Calculated properties

Within DFT (r2SCAN), MgCd2ZnSe4 (Pm, monoclinic) (P = 2 GPa) is found to have a lattice parameter a of 6.841 Å, a lattice constant b of 4.159 Å, a length of lattice vector c of 7.233 Å, a density ρ of 5.086 g/cm³, a mean NN distance of 2.511 Å and a distance from magnesium to the closest atom in its first coordination shell of 2.536 Å.